rev-vdW-DF2 predicts that C6H6-precovered Mo(110) (1.7 C6H6 per nm²) with adsorbed CH3O (surface cell area 1.75 nm²) has a shortest O–Mo bond length between adsorbate and surface of 2.13 Å, a d(C–H) in the adsorbate of 1.10 Å and a d(C–O) in the adsorbate of 1.44 Å.